- CoBiSe (Pmn21): GGA-PBEsol density of electronic states g(E) within roughly 0.2 eV on either side of the Fermi level 0.427 states/eV per atom, polycrystalline shear modulus in the Voigt-Reuss-Hill approximation 61.12 GPa, Young's modulus (Voigt–Reuss–Hill average) 154.4 GPa, Poisson's ratio from the Hill-averaged bulk and shear moduli 0.263, isotropic aggregate VP 4.358 km/s, polycrystalline transverse sound velocity 2.472 km/s
- Sr4Zn (I4/mmm): r2SCAN meta-GGA density of electronic states g(E) within roughly 0.2 eV on either side of the Fermi level 0.968 states/eV per atom, polycrystalline shear modulus in the Voigt-Reuss-Hill approximation 10.11 GPa, Young's modulus (Voigt–Reuss–Hill average) 25.04 GPa, elastic stiffness coefficient c11 35.27 GPa, elastic stiffness coefficient c12 2.06 GPa, elastic stiffness coefficient c13 10.01 GPa
- In3GaTe6 (R3): rSCAN density of electronic states g(E) within roughly 0.2 eV on either side of the Fermi level 0.140 states/eV per atom
- SnSiGe2 (Pm), -1% uniaxial strain along [010]: GGA-PBEsol density of electronic states g(E) within roughly 0.2 eV on either side of the Fermi level 0.045 states/eV per atom, E_strain 0.725 meV per atom, longitudinal stress in uniaxial tension (+) or compression (−) -0.982 GPa
- Cu2HgSnS2Te2 (Fmm2): MS-PBEl density of electronic states g(E) within roughly 0.2 eV on either side of the Fermi level 0.101 states/eV per atom
- MgGa3 (Pm-3m): r2SCAN meta-GGA density of electronic states g(E) within roughly 0.2 eV on either side of the Fermi level 0.327 states/eV per atom, direction-averaged Drude plasma frequency 9.775 eV, direction-averaged ρλ 7.597 10⁻¹⁶ Ω m²
- D022 VNi3: GGA-PBEsol density of electronic states g(E) within roughly 0.2 eV on either side of the Fermi level 0.661 states/eV per atom, average vF 2.734 10⁵ m/s, direction-averaged Drude plasma frequency 3.862 eV, intraband plasma energy for polarisation parallel to the basal plane 3.870 eV, intraband plasma frequency ωp (E ∥ c) 3.848 eV, direction-averaged ρλ 11.74 10⁻¹⁶ Ω m²
- ScFe2In (Fm-3m): HSE06 hybrid DFT density of electronic states g(E) within roughly 0.2 eV on either side of the Fermi level 0.744 states/eV per atom, spin polarization near the Fermi level -56.33 %, largest on-site spin moment 3.169 μB